Computed values

Within transition-state theory on rev-vdW-DF2//r²SCAN+rVV10, the etch step Cl2(g) → Cl (on a further Ge) + Cl (on a further Si), with the surface's Ge-Si parted (the first reaction of Cl2 near the Ge-Si dimer bond of (*Si)2(*SiH)GeH) on H-terminated Si₀.₅Ge₀.₅(100)-(2×1) surface with one H per dimer atom (site with one Ge atom initially bonded to one H (1.54 Å) and three Si (2.40, 2.41, 2.44 Å), 1.22 nm² surface cell) (remark: r2SCAN+rVV10 missed its lab check on barriers; another bond may react more easily; one random arrangement of the alloy) is found to have a log10(rate/s⁻¹) per free site, from the gas at 1 Torr and 25 °C of 2.6, a log10(rate/s⁻¹) per free site, from the gas at 1 Torr and 250 °C of 2.5, a log10(rate/s⁻¹) per free site, from the gas at 1 Torr and 600 °C of 2.6, a common logarithm of the elementary-step rate constant in s⁻¹ at 25 °C, referenced to the adsorbed state of 8.5, a common logarithm of the elementary-step rate constant in s⁻¹ at 250 °C, referenced to the adsorbed state of 10.0 and a common logarithm of the elementary-step rate constant in s⁻¹ at 600 °C, referenced to the adsorbed state of 10.8.
Within transition-state theory on RPBE//r²SCAN+rVV10, the etch step (*O)3SiF + H(g) → (*O)2SiF• + *OH (H• breaking the Si-O back bond, from the O side) on a-SiO₂ with 4.1 OH/nm² (site with one Si atom initially bonded to one F (1.58 Å) and three O (1.60, 1.61, 1.63 Å), 1.45 nm² surface cell) (remark: r2SCAN+rVV10 missed its lab check on barriers; one patch of a glass that a learned potential made; one site of one small amorphous model; semilocal DFT tends to lower or remove radicals' barriers; the reference surface relaxed to a lower form; the surface is metastable, as it has a lower form) is found to have a log10(rate/s⁻¹) per free site, from the gas at 1 Torr and 25 °C of -16.3, a log10(rate/s⁻¹) per free site, from the gas at 1 Torr and 250 °C of -7.0 and a log10(rate/s⁻¹) per free site, from the gas at 1 Torr and 600 °C of -2.0.
Within transition-state theory on ωB97M-V//r²SCAN+rVV10, the etch step (*Si)Ge(OH)3 + H2O(g) → *SiH + Ge(OH)4(g) (H2O breaking the last Ge-Si back bond) on Si(111):H with one H per top Si (lateral cell area of 1.15 nm²) (remark: r2SCAN+rVV10 missed its lab check on barriers) is found to have a log10(rate/s⁻¹) per free site, from the gas at 1 Torr and 25 °C of -26.6, a log10(rate/s⁻¹) per free site, from the gas at 1 Torr and 250 °C of -14.5, a log10(rate/s⁻¹) per free site, from the gas at 1 Torr and 600 °C of -8.0, a common logarithm of the elementary-step rate constant in s⁻¹ at 25 °C, referenced to the adsorbed state of -23.0, a common logarithm of the elementary-step rate constant in s⁻¹ at 250 °C, referenced to the adsorbed state of -8.1 and a common logarithm of the elementary-step rate constant in s⁻¹ at 600 °C, referenced to the adsorbed state of -0.2.
The reaction O-H* + HfCl4 → O-HfCl3* + HCl (first ligand exchange) on β-Si₃N₄(0001) surface with 6.0 OH/nm² and 6.0 NH/nm² (1.50 nm² slab cell) was studied in transition-state theory on RPBE//r²SCAN+rVV10 (remark: r2SCAN+rVV10 missed its lab check on barriers; a lower path may exist; the products lie above the transition state), where its log10(rate/s⁻¹) per free site from the gas at 1 Torr, 100 °C equals -20.6, its log10(rate/s⁻¹) per free site from the gas at 1 Torr, 200 °C equals -16.2, its log10(rate/s⁻¹) per free site from the gas at 1 Torr, 300 °C equals -13.4 and its log10(rate/s⁻¹) per free site from the gas at 1 Torr, 400 °C equals -11.4.
Within transition-state theory on HSE06-D3(BJ)//r²SCAN+rVV10, the etch step (*Ge)GeF3 + HF(g) → *GeH + GeF4(g) (HF breaking the last Ge-Ge back bond; once the site has reacted with 2 HF) on Ge(100)-2×1 with the dangling bond of every dimer atom saturated by one H (periodic slab with a lateral area of 1.28 nm²) (remark: r2SCAN+rVV10 missed its lab check on barriers; a lower path may exist) is found to have a log10(r/s⁻¹) for barrier crossing per vacant site from the gas at 1 Torr and 25 °C of -27.8, a log10(r/s⁻¹) for barrier crossing per vacant site from the gas at 1 Torr and 250 °C of -14.7, a log10(r/s⁻¹) for barrier crossing per vacant site from the gas at 1 Torr and 600 °C of -7.6, a decadic logarithm of the barrier-crossing rate constant in s⁻¹ from the adsorbed state at 25 °C of -23.4, a decadic logarithm of the barrier-crossing rate constant in s⁻¹ from the adsorbed state at 250 °C of -8.1 and a decadic logarithm of the barrier-crossing rate constant in s⁻¹ from the adsorbed state at 600 °C of 0.1.
Within transition-state theory on rev-vdW-DF2//r²SCAN+rVV10, the reaction (O)2Hf(C5H5)(NMe2)* + H2O → (O)2Hf(C5H5)(OH)* + HNMe2 (co-reactant's ligand exchange; following O-H* + HfCp(NMe2)3 → O-Hf(C5H5)(NMe2)2* + HNMe2 and then O-H* + O-Hf(C5H5)(NMe2)2* → (O)2Hf(C5H5)(NMe2)* + HNMe2; the grafted Hf is bonded to three O of the surface) on monoclinic HfO₂(1̄11) with hydroxyl coverages of 2.3 OH/nm² (terminal) and 2.3 OH/nm² (bridging) (1.31 nm² slab cell) (remark: r2SCAN+rVV10 missed its lab check on barriers; the barrier may be largely the molecule's release from another site) is found to have a log10(rate/s⁻¹) per free site from the gas at 1 Torr, 300 °C of 4.1, a log10(rate/s⁻¹) per free site from the gas at 1 Torr, 400 °C of 3.9, a log k (base 10, s⁻¹) referenced to the adsorbed state, T = 100 °C of 1.9, a log k (base 10, s⁻¹) referenced to the adsorbed state, T = 200 °C of 4.3, a log k (base 10, s⁻¹) referenced to the adsorbed state, T = 300 °C of 5.9 and a log k (base 10, s⁻¹) referenced to the adsorbed state, T = 400 °C of 7.0.
The etch step CHF3(g) → CHF2 (on 2 Co) + F (on 3 Co) (CHF3 breaking its C-F bond) on clean Co(0001) (lateral cell area of 0.84 nm²) was studied in transition-state theory on r²SCAN+rVV10 (remark: not checked against measurements), where its log10(rate/s⁻¹) per free site, from the gas at 1 Torr and 25 °C equals -15.4, its log10(rate/s⁻¹) per free site, from the gas at 1 Torr and 250 °C equals -7.3, its log10(rate/s⁻¹) per free site, from the gas at 1 Torr and 600 °C equals -2.8, its common logarithm of the elementary-step rate constant in s⁻¹ at 25 °C, referenced to the adsorbed state equals -8.9, its common logarithm of the elementary-step rate constant in s⁻¹ at 250 °C, referenced to the adsorbed state equals 0.4 and its common logarithm of the elementary-step rate constant in s⁻¹ at 600 °C, referenced to the adsorbed state equals 5.5.
Within transition-state theory on r²SCAN+rVV10, the etch step CHF3(g) → CHF2 (on 1 O) + F (on 2 In) (CHF3 breaking its C-F bond) on bare (111) surface of cubic bixbyite In₂O₃ (periodic slab with a lateral area of 1.78 nm²) (remark: not checked against measurements) is found to have a log10(r/s⁻¹) for barrier crossing per vacant site from the gas at 1 Torr and 25 °C of -17.5, a log10(r/s⁻¹) for barrier crossing per vacant site from the gas at 1 Torr and 250 °C of -8.7, a log10(r/s⁻¹) for barrier crossing per vacant site from the gas at 1 Torr and 600 °C of -3.7, a decadic logarithm of the barrier-crossing rate constant in s⁻¹ from the adsorbed state at 25 °C of -16.6, a decadic logarithm of the barrier-crossing rate constant in s⁻¹ from the adsorbed state at 250 °C of -3.6 and a decadic logarithm of the barrier-crossing rate constant in s⁻¹ from the adsorbed state at 600 °C of 3.3.
The reaction C2H4(g) → C2H4* (addition to dangling bonds; one C atom bonds to the bare site) at a bare C atom at a step's edge on H-covered 4H-SiC(0001) with bilayer steps, apart from the reacting sites (C-H at a neighbouring site, 2.62 nm² periodic surface cell) was studied in transition-state theory on ωB97M-V//r²SCAN+rVV10 with a CCSD(T) cluster correction (remark: r2SCAN+rVV10 missed its lab check on barriers), where its log10(rate/s⁻¹) per free site from the gas at 1 Torr, 1100 °C equals 1.6, its log10(rate/s⁻¹) per free site from the gas at 1 Torr, 1350 °C equals 1.8 and its log10(rate/s⁻¹) per free site from the gas at 1 Torr, 1600 °C equals 2.0.
Within transition-state theory on r²SCAN+rVV10, the reaction SiH4(g) → SiH3* + H* (dissociative adsorption) at the two atoms of one dimer (bare Si and bare Si) on clean Si(001)-(2×1) with one P substituted at the closest like top-layer site that is not bonded to the reaction site (2.36 nm² slab cell) (remark: this method missed its lab check on barriers) is found to have a log10(rate/s⁻¹) per free site from the gas at 1 Torr, 400 °C of 3.4, a log10(rate/s⁻¹) per free site from the gas at 1 Torr, 600 °C of 3.3, a log10(rate/s⁻¹) per free site from the gas at 1 Torr, 800 °C of 3.3, a log10(rate/s⁻¹) per free site from the gas at 1 Torr, 1000 °C of 3.3, a log k (base 10, s⁻¹) referenced to the adsorbed state, T = 400 °C of 10.4 and a log k (base 10, s⁻¹) referenced to the adsorbed state, T = 600 °C of 10.8.
The reaction O-ZnEt* + H2O → O-Zn(OH)* + C2H6 (co-reactant's ligand exchange; following O-H* + ZnEt2 → O-ZnEt* + C2H6; the grafted Zn is bonded to two O of the surface) on a-InGaZnO₄ with 6.9 OH/nm² (1.16 nm² slab cell) was studied in transition-state theory on ωB97M-V//r²SCAN+rVV10 (remark: r2SCAN+rVV10 missed its lab check on barriers; one patch of a glass that a learned potential made; the barrier may be largely the molecule's release from another site), where its log10(rate/s⁻¹) per free site from the gas at 1 Torr, 200 °C equals -4.4, its log10(rate/s⁻¹) per free site from the gas at 1 Torr, 300 °C equals -3.6, its log10(rate/s⁻¹) per free site from the gas at 1 Torr, 400 °C equals -3.0, its log k (base 10, s⁻¹) referenced to the adsorbed state, T = 100 °C equals -5.7, its log k (base 10, s⁻¹) referenced to the adsorbed state, T = 200 °C equals -2.0 and its log k (base 10, s⁻¹) referenced to the adsorbed state, T = 300 °C equals 0.4.